Simulation summary

zirconium monosulfide [P4/nmm], Br on the S site (BrS), on 1 of 16 sublattice sites
functional: optB86b-vdW
remark: doubtful: it includes the strain energy of another functional's geometry
ΔE_sub: 2.09 eV

Mo4Ti3HfC8 [P-1], N on the C site (NC) (site 2 of 3), on 1 of 24 sublattice sites
functional: DFT (PBEsol)
ΔE_sub: -1.47 eV

AlIn3PAs3 [Pm], Cd on the Al site (CdAl), on 1 of 4 sublattice sites
functional: DFT-LDA
remark: doubtful: it includes the strain energy of another functional's geometry
ΔE_sub: 1.31 eV

TiAl2 [C2/m], Cd substituting for Ti, 1 in 18
functional: vdW-DF-C09
remark: doubtful: it includes the strain energy of another functional's geometry
ΔE_sub: 2.15 eV